Simulation summary

Task: estimate the B2GP-PLYP-D3(BJ)//ωB97X-D3(BJ) result for gaseous Ru(allyl)I(CO)3 (name: (allyl)tricarbonyliodoruthenium) (remark: not checked against measurements).
Answer: vertical ionization potential 8.25 eV, IP_ad 7.96 eV and adiabatic electron affinity EA_ad (anion undergoes rearrangement) 1.28 eV

Q: What does harmonic transition-state theory on RPBE//rev-vdW-DF2 give for the reaction Mo(C6H6)2* → Mo(cyclo[CCHCHCHCHCH])(C6H6)* + H* on Mo(110) precovered with 4.6 NH per nm² (1.75 nm² of surface per periodic cell) (remark: any barrier to entering the layer is left out; may be too fast, as any rise to the separated fragments isn't counted)?
A: The base-10 logarithm of the reaction probability per incident gas molecule at 300 °C, if not blocked by the layer is -14.1.

Q: What does scalar-relativistic CCSD(T) give for the beryllium–calcium neutral-atom pair in isolation (lowest-energy state found, separate α and β spatial orbitals) (remark: unlike r2SCAN's)?
A: The Nα − Nβ at R = 0.125 Å is 2 and the Nα − Nβ at R = 2.4 Å is 0.00.

Task: estimate the r2SCAN ΔSCF on r2SCAN+rVV10 geometries result for a C atom (in C12H14Hf; bonded to 3 H and C; one of 2 alike) of the adsorbed product of the step O-H* + O-Hf(MeCp)2(OMe)* → (O)2Hf(MeCp)2* + MeOH (earlier: Hf(MeCp)2Me(OMe) binds at O-H and loses Me as CH4) on amorphous SiO2 surface with OH at an areal density of 4.1 nm⁻² (areal coverage of 0.69 per square nanometer) (remark: not checked against measurements; one small patch, and a learned potential made the glass; the surface is metastable, as it has a lower form; the product may have lower forms).
Answer: core-level C 1s binding-energy shift (relative to C bonded to 3 H and C in gaseous Hf(MeCp)2Me(OMe)) 0.22 eV, initial-state part of the C 1s shift (relative to C bonded to 3 H and C in gaseous Hf(MeCp)2Me(OMe)) 0.76 eV and final-state (screening) part of the C 1s shift (relative to C bonded to 3 H and C in gaseous Hf(MeCp)2Me(OMe)) -0.54 eV

Task: estimate the rev-vdW-DF2//r2SCAN+rVV10 result for the reaction O-H* + Ru(dmpd)2 → O-Ru(dmpd)* + Hdmpd (Ru(dmpd)2 = bis(2,4-dimethylpentadienyl)ruthenium) on amorphous MoO3 slab with a surface OH density of 4.1 per nm², modeling the native oxide on molybdenum (cell footprint 1.46 nm²) (remark: r2SCAN+rVV10 missed its lab check on barriers; from a constrained structure, not a true saddle; one patch of a glass that a learned potential made).
Answer: ETS relative to the separated reactants 0.01 eV

Task: estimate the optB88-vdW//rev-vdW-DF2 result for the Langmuir–Hinshelwood reaction of TaNBr2* with H* yielding TaNBr* and HBr* on N-terminated epsilon-TaN(10-11) (remark: this method puts whole depositions too far uphill).
Answer: ΔrE for separately adsorbed species 2.67 eV

Q: What does r2SCAN give for a Ga atom (bonded to 4 O; 3.08 Å from the defect) at interstitial H (charge +1; as a hydroxyl; nearest metals Zn at 2.3 Å, In at 2.5 Å, Zn at 2.8 Å, In at 2.9 Å and Zn at 3.1 Å) in amorphous phase of InGaZnO4 (270 K/ps quench) (remark: such values missed their lab check; a learned potential made the glass)?
A: The C_Q (e²qQ/h) of ⁷¹Ga is 13.8 MHz and the asymmetry parameter η of the electric field gradient tensor is 0.23.

Task: estimate the B3LYP-D4/C-PCM result for the third transition state in the aqueous cleavage of the Si-N bond of Si(NH2)3-NHSiH3 (a cluster model of silicon nitride) by HF with acetic acid (3 further explicit waters, etchant at 1 mol/L, its parts already together, associative path; at this point: Si-N breaks).
Answer: Si–N_LG distance (LG: leaving group) 3.171 angstrom and magnitude of the unstable-mode frequency 79 cm-1

Task: estimate the transition-state theory on optB88-vdW//r2SCAN+rVV10 result for tetraisopropoxohafnium adsorbed on a full inhibitor layer of acetylacetone (enol) (bound by Hacac + NH2* → C5H7O2* + NH3; 3.4 per nm²), less one molecule per cell, on amorphous Si3N4 with 4.3 NH2 and 4.3 NH per nm² (1.16 nm² cell, gas at 10 Pa) (remark: not checked against measurements; crowded by its periodic images; one patch of a glass that a learned potential made; the slab has a lower form; with estimated vibrations).
Answer: base-10 logarithm of the equilibrium fractional coverage of the intact adsorbate at 250 °C, without reactions -4.2

Q: What does PBEsol ΔSCF on r2SCAN+rVV10 geometries give for a Cl atom (bonded to Ti; one of 2 alike) of intact adsorbed TiCl4 on hydroxylated monoclinic HfO2(-111), with 2.3 terminal OH and 2.3 bridging OH per nm² (coverage 0.76 per nm²) (remark: not checked against measurements; a bond of the surface opens)?
A: The Cl 2p3/2 core-level shift with respect to Ti-bound Cl in gaseous TiCl4 is -2.34 eV.

Q: What does rev-vdW-DF2 give for the band of the antisymmetric C-H stretch of CH3 bonded to C (4 modes per cell) at the reacting site after the step O-H* + Hf(MeCp)2Me(OMe) → O-Hf(MeCp)2(OMe)* + CH4 on hydroxyl-terminated α-Al2O3(0001) (15.3 μ-OH/nm²) (cell covering 1.4 square nanometres) (remark: such values missed their lab check in r2SCAN+rVV10; the product may have lower forms)?
A: The harmonic freq. (intensity-weighted avg.) is 2976 cm-1.

Q: What does r2SCAN on r2SCAN+rVV10 geometries give for the reaction Si-H + H2O → Si-OH + H2 of one molecule with one Si-H bond in a-SiCN:H with 39 at.% H (modeled as Si36N22C28H54) (at one 1.5 Å Si–H bond selected for a low transition-state energy, attacked Si coordinated by 1 H, 1 N and 2 C, leaving H by 1 Si) (remark: not checked against measurements; the glass is a bond-switching model)?
A: The relative energy ΔE of the reactant complex (free gas + empty glass = 0) is -0.31 eV.

Q: What does r2SCAN give for polar orthorhombic (Pca21) HfO2 with Nb on 3.12% of the cation sites and N on 1.56% of the anion sites (stress-free, one quasi-random Hf31NbO63N cell, single domain, axis 1 the long one and 3 along the polarization as counted from fluorite) (remark: not checked against measurements)?
A: The piezoelectric coefficient e33 is -1.27 C m⁻², the piezoelectric coefficient e31 is -2.03 C m⁻², the piezoelectric coefficient e32 is -1.57 C m⁻², the piezoelectric coefficient e15 is -0.34 C m⁻² and the piezoelectric coefficient e24 is 0.68 C m⁻².

Q: What does ωB97M-V//ωB97X-D3(BJ) give for the gas-phase dissociative ionization e⁻ + CoCl2(OMe2) → CoCl(OMe2) + Cl⁺ + 2 e⁻ (remark: not checked against measurements)?
A: The thermochemical threshold at 0 K is 16.78 eV.

Task: estimate the HISS result for the point defect Ru_Ga in 3C-GaP (μ_tot(q = -1) = 2 μB, μ_tot(q = -2) = 3 μB) (remark: the spin is unsure; such barriers missed their lab check, and real ones can be far lower).
Answer: classical thermal barrier for electron capture from the 1D configuration-coordinate model, starting charge state -1 0.17 eV and Marcus-theory energy barrier to electron capture, initial charge -1 0.15 eV

Q: What does r2SCAN with a full core hole give for an O atom (neighbours Ga at 1.90 Å (which has 3 O), Ga at 1.91 Å (4 O), Zn at 2.17 Å (5 O), In at 2.19 Å (5 O); 2.96 Å from the defect) at an O vacancy (charge 0; the missing O was bonded to 1 In and 2 Ga; nearest metals Ga at 1.5 Å, Ga at 1.6 Å, In at 2.7 Å, Zn at 3.3 Å and In at 3.5 Å) in amorphous indium gallium zinc oxide with an atomic ratio of In:Ga:Zn = 1:3:2 (remark: such values missed their lab check; a learned potential made the glass)?
A: The O K-edge absorption onset shift relative to the same atom without the defect is -0.39 eV and the O K-edge XAS spectral centroid relative to that of the same atom in the absence of the defect is 0.04 eV.